Simulation summary

monoclinic ZrO2 (space group P21/c), Ru on Zr's site, charge -3, spin 1/2, about C1 symmetry, nucleus: Zr with 7 O at 2.01 to 2.30 Å and 1 Ru at 2.79 Å, 2.79 Å from the atom with the most spin | r2SCAN on HSE06 geometries (remark: hardly checked against measurements for such a metal; this charge is never the stable one; the isotropic part lacks core polarization; in a test radical the isotropic part was over 25% off the all-electron value) | anisotropic component (A∥ − A_iso)/2 of the ⁹¹Zr hyperfine tensor: 0.57 MHz